Computed values

formula & space group & method & volume [Å³ per atom] \\
\hline
SnPo & F-43m & DFT (r2SCAN) & 48.4 \\
AlGa4NP4 & R3m & DFT (PBEsol) & 18.1 \\